{"compound": "t-phase Hf0.25Zr0.75O2 (P42/nmc) with 6.25% Gd (cation-site basis) and 1.56% compensating O vacancies (O-site basis)", "system": "stress-free, one quasi-random Zr23Hf7Gd2O63 cell", "method": "DFT (PBEsol)", "remark": "the same calculation in r2SCAN+rVV10 missed its lab check", "mean static dielectric constant at fixed strain": 44.1, "lowest principal static dielectric constant at constant strain": 23.2, "intermediate principal static dielectric constant at constant strain": 49.1, "highest principal static k value at fixed strain": 60.0}
{"compound": "bare Ge(100) surface with buckled (asymmetric) dimers ordered p(2×2)", "system": "reaction AlCl3 → AlCl2* + Cl* (dissociative adsorption), 1.28 nm² cell", "method": "transition-state theory on r2SCAN+rVV10", "remark": "this method missed its lab check on barriers; the saddle may be that of another motion", "log10 of the surface reaction rate constant in s⁻¹, starting from the adsorbed state, at 100 °C": 5.4, "log10 of the surface reaction rate constant in s⁻¹, starting from the adsorbed state, at 200 °C": 7.0, "log10 of the surface reaction rate constant in s⁻¹, starting from the adsorbed state, at 300 °C": 8.0, "log10 of the surface reaction rate constant in s⁻¹, starting from the adsorbed state, at 400 °C": 8.7}
{"compound": "the reactant complex of the gas-phase abstraction Nb(CH3O)5 + OH → Nb(CH3O)4(HCHO) + H2O", "system": "doublet", "method": "PW6B95-D3(BJ)//ωB97X-D3(BJ)", "remark": "not checked against measurements", "enthalpy minus the summed enthalpies of the isolated reactants, all at 298 K [kJ/mol]": -90.3}
{"compound": "amorphous mixed oxide of indium, gallium and zinc in the atomic proportions 5:1:6", "system": "O atom (bonded to 4 In; 3.94 Å from the defect) at an O vacancy holding one H (charge -1; as H on metal; the missing O was bonded to 2 In and 2 Zn; nearest metals Zn at 1.8 Å, In at 1.9 Å, In at 1.9 Å, Zn at 2.5 Å and Zn at 3.1 Å)", "method": "DFT (r2SCAN)", "remark": "not checked against measurements; a learned potential made the glass; the structure isn't a minimum in HSE06; metals trap two of the electrons, and in HSE06 such forms are almost never as stable as charge +1; without the cell's charged background, about 0.2 eV higher per unit of positive charge; with the core hole its sign may differ", "initial-state O 1s core-level shift (CLS) from the mean O binding energy in the defect-free film [eV]": 0.45, "defect-induced initial-state shift in the O 1s binding energy of the same atom [eV]": 0.02}
{"compound": "adsorbed AsH3 on Si(111):Cl with every surface Si site bearing one Cl", "system": "coverage 0.87 per nm², intact", "method": "r2SCAN+rVV10", "remark": "not checked against measurements", "ΔE_ads (negative means binding) [eV]": -0.15}
{"compound": "W/o-HfO2/W stack in short circuit ((001)-oriented Pca2_1 film, (110)-oriented metal)", "system": "8 cation planes thick, bcc W strained to fit the film, abrupt single-domain model, polarization counted from cubic fluorite, with 1/2 N added for each outermost cation at its top interface, polarized toward the top interface", "method": "r2SCAN+rVV10", "remark": "the same calculation in HSE06 missed its lab check", "conduction-band offset from the electrode Fermi level (P away from the interface) [eV]": 1.80, "n-type Schottky barrier with polarisation pointing towards the interface [eV]": 1.98, "hole barrier Φh at the interface with negative bound polarization charge [eV]": 3.18, "hole barrier Φh at the interface with positive bound polarization charge [eV]": 3.00}
{"compound": "V2N", "space_group": "P-31m", "system": "B in an interstitial position, under 1 bar each of B2H6 and H2, if no compound forms", "method": "PBEsol on rescaled r2SCAN geometries", "remark": "not checked against measurements; the lowest interstitial has a host atom off its site, which may take a high barrier to reach; in the undisturbed crystal it would dissolve less, bind to vacancies more strongly and perhaps move faster; beyond the dilute limit, so only a formal value", "log10 of the boron solubility (atoms per host atom) at 400 °C": 0.6, "log10 of the boron solubility (atoms per host atom) at 800 °C": 2.2}
{"compound": "near-interfacial V_O in an amorphous La2O3/HfO2 bilayer, both layers amorphous", "system": "5.7 Å into the amorphous La2O3 from interface 1, at a site bonded to 4 La", "method": "HISS", "remark": "one site in one model; includes a wider rearrangement of the stack; not converged with the cell's size; the same calculation in HSE06 missed its lab check", "effective correlation energy U_eff at charge state -1 [eV]": 0.44}
{"compound": "monoclinic HfO2", "space_group": "P21/c", "system": "Nb on Hf's site next to Sc on Hf's site, charge +1, spin 1/2, about C1 symmetry", "method": "DD-PBE0 on HSE06 geometries", "N↑ − N↓ summed over all Hf atoms [electrons]": -0.03, "N↑ − N↓ summed over all Nb atoms [electrons]": 0.00, "N↑ − N↓ summed over all O atoms [electrons]": 1.04, "N↑ − N↓ summed over all Sc atoms [electrons]": -0.01}
{"compound": "bilayer of HfSSe (S-Hf-Se from the bottom) sliding from AbC AbC to AbC BcA stacking", "system": "sites lettered from the bottom, anions in capitals", "method": "r2SCAN+rVV10", "remark": "not checked against measurements", "absolute electrostatic potential step across an isolated HfSSe layer on this lattice [V]": 0.055, "electrostatic potential step change (top − bottom, in vacuum) [mV]": -41.8, "2D ferroelectric polarization (half the magnitude of the out-of-plane dipole change per area on switching) [pC/m]": 0.185, "interlayer binding energy, AbC AbC stacking [meV Å⁻²]": 17.31, "sliding barrier out of AbC AbC stacking [meV per unit cell]": 25.40, "sliding barrier normalized by interface area, out of AbC AbC stacking [meV Å⁻²]": 2.158}
{"compound": "anatase TiO2", "space_group": "I41/amd", "system": "Ag in an interstitial position, in the lowest form on its migration path", "method": "hybrid DFT (HSE06)", "remark": "not checked against measurements", "relaxation volume in charge state +2 with the Fermi level at the valence band maximum [Å3]": 11.0, "relaxation volume ΔV_rel of the +2 charge state, Fermi energy at the conduction band edge [Å3]": 10.5}
{"compound": "bare Cu(100)", "system": "surface Cu atom (bonded to H and 8 Cu; level with the adsorbate-free surface's top heavy atom; one of 4 alike) beside adsorbed atomic H, coverage 0.99 per nm²", "method": "r2SCAN on r2SCAN+rVV10 geometries", "ground-state QTAIM charge of Cu [e]": 0.06, "Bader charge of Cu with the core hole (hole charge included) [e]": 0.52}
{"compound": "[Sr(C3H3O4)(H2O)6]+ (solvent: water)", "system": "dodecahedral, singlet, ligand bound by 2 carboxyl O, protonated at carboxyl O; ligand, in any protonation state: malonate", "method": "B3LYP-D4/C-PCM with 12 explicit outer waters", "Sr–O(ligand carboxyl) bond distance (mean) [Å]": 2.686, "mean bond length ⟨Sr–Ow⟩ [Å]": 2.643, "number of H-bonds donated to outer-shell waters": 12, "number of hydrogen bonds accepted from outer-sphere water molecules": 5}
{"compound": "SiH2I adsorbed on Br-precovered (7.4 nm⁻²) Si-terminated Mo3Si(110)", "system": "1.35 nm² cell", "method": "rev-vdW-DF2", "remark": "this method missed its lab check on clean surfaces; the layer rearranges into a higher form than its reference, and a lower one may exist; an adsorbed state may be short-lived", "change in adsorption energy relative to the clean surface (positive = weaker binding) [eV]": 1.59}
{"compound": "reaction Ti(N(CH3)2)2Cl2* + SiI3* → Ti(N(CH3)2)2Cl* + SiClI3* on Si/Ti-terminated C54-TiSi2(131) (axes a < b < c)", "method": "optB88-vdW//rev-vdW-DF2", "remark": "the same calculation in rev-vdW-DF2 missed its lab check; close to its periodic image, so may depend on the cell's size; the barrier may be far too high, as the top wasn't joined to the reactant; no saddle, as the path falls straight to the products; a reactant or product has no intact minimum", "peak energy of the proposed reaction pathway with respect to the separately adsorbed reactants [eV]": 1.38}
{"compound": "HfB2", "space_group": "P6/mmm", "system": "interstitial C diffusion, at the highest saddle for diffusion in three dimensions, C next to 2 B and 2 Hf", "method": "DFT (r2SCAN)", "lower C vibrational frequency ħω normal to the jump path in a rigid host lattice [meV]": 81, "higher C vibrational frequency ħω normal to the jump path in a rigid host lattice [meV]": 124}
{"compound": "amorphous mixed oxide of indium, gallium and zinc in the atomic proportions 1:1:2", "system": "O atom (bonded to 2 Ga and 1 Zn; 2.85 Å from the defect) (the higher in shift of 2 such) at interstitial H (charge -1; as a hydroxyl; nearest metals Zn at 2.5 Å, Ga at 2.5 Å, Zn at 2.6 Å, Ga at 2.7 Å and Zn at 2.8 Å)", "method": "DFT (r2SCAN)", "remark": "not checked against measurements; a learned potential made the glass; metals trap two of the electrons, and in HSE06 such forms are almost never as stable as charge +1; includes a lasting rearrangement of the glass; without the cell's charged background, about 0.2 eV higher per unit of positive charge; with the core hole its sign may differ", "initial-state O 1s core-level shift (CLS) from the mean O binding energy in the defect-free film [eV]": 0.28, "defect-induced initial-state shift in the O 1s binding energy of the same atom [eV]": -0.28}
{"compound": "the gas-phase oxidative addition WCp2 + GeH4 → WH(GeH3)Cp2", "method": "r2SCAN-D4//ωB97X-D3(BJ)", "remark": "the same calculation in ωB97M-V missed its lab check on activation energies; strong spin-orbit coupling is left out", "ΔH‡ (298 K, triplet path, vs. separated reactants) [kJ/mol]": 36.1}
{"compound": "perovskite-structured GdScO3", "system": "(111) film at 0% biaxial strain, space group P21/c, pseudocubic axes a ≤ b ≤ c", "method": "DFT (PBEsol)", "remark": "the same calculation in r2SCAN+rVV10 missed its lab check; functionals give different space groups; r2SCAN+rVV10 missed a lab check of how strain shifts anatase's soft mode", "soft-mode wavenumber along a [1/cm]": 105, "polar soft-mode frequency ωSM along b [1/cm]": 154, "c-axis soft-mode frequency [1/cm]": 154, "relative weight of the soft mode in the phonon part of the permittivity (E ∥ a)": 0.69, "Δε_soft/ε_ion along b": 0.28, "relative weight of the soft mode in the phonon part of the permittivity (E ∥ c)": 0.28}
{"compound": "HfSiO4", "space_group": "I41/amd", "system": "B on Si's site next to N on O's site, charge -1, spin 1/2, about Cs symmetry, nucleus: O with 1 B at 1.50 Å and 2 Hf at 2.10 to 2.18 Å, 2.56 Å from the atom with the most spin, mean of 2 alike", "method": "PBEsol on HSE06 geometries", "isotropic hyperfine parameter a for ¹⁷O [MHz]": -6.49, "anisotropic part b of the ¹⁷O hyperfine interaction (A∥ = a_iso + 2b) [MHz]": -4.69, "CQ(¹⁷O) [MHz]": -3.62, "Voronoi spin population of the atom [electrons]": 0.028}
{"compound": "Co(775) surface", "space_group": "Fm-3m", "system": "unreconstructed, vicinal to (111)", "method": "DFT (PBEsol)", "remark": "not checked against measurements", "electron work function [eV]": 4.9, "lab value": "Co (fcc, Fm-3m): work function = 5 eV"}
{"compound": "zinc-blende GaP", "space_group": "F-43m", "system": "Rh on Ga's site", "method": "DD-RSH-CAM", "minimum Rh–P interatomic distance in charge state -1 [Å]": 2.26, "rhodium displacement from the lattice site in the -1 charge state [Å]": 0.17, "minimum Rh–P interatomic distance in charge state -2 [Å]": 2.27, "rhodium displacement from the lattice site in the -2 charge state [Å]": 0.21}
{"compound": "ordered Hf0.5Zr0.5O2", "space_group": "Pc", "system": "Al at the Hf position complexed with La at the Hf position, polar orthorhombic phase, Hf and Zr in alternate (001) planes, charge -1, spin 1/2, about C1 symmetry, nucleus: Zr with 7 O at 2.06 to 2.29 Å, 3.55 Å from the atom with the most spin", "method": "hybrid DFT (HSE06)", "remark": "this charge is never the stable one; the isotropic part is numerically unsure by about 3 MHz; the isotropic part lacks core polarization", "smallest-magnitude principal value of the ⁹¹Zr hyperfine tensor [MHz]": 2.89, "⁹¹Zr principal hyperfine coupling constant of intermediate magnitude [MHz]": 4.11, "zirconium-91 principal hyperfine coupling (largest in magnitude) [MHz]": 4.32}
{"compound": "Zn2SnO4", "space_group": "P4122", "system": "C in an interstitial position", "method": "DD-RSH-CAM", "remark": "a further charge may be stable; a lower state may be missing; this method missed its lab check", "highest thermodynamically stable charge state [e]": 4, "lowest charge state that is stable [e]": 0.00}